Calculated properties

* La2TiRuO6 (P4/mmm): SevenNet-l3i5 (machine-learned potential) G_VRH 38.66 GPa, VRH-averaged elastic modulus E 108.7 GPa, elastic stiffness coefficient c11 244.2 GPa, elastic stiffness coefficient c12 198.6 GPa, elastic stiffness coefficient c13 140.9 GPa, elastic stiffness coefficient c33 271.3 GPa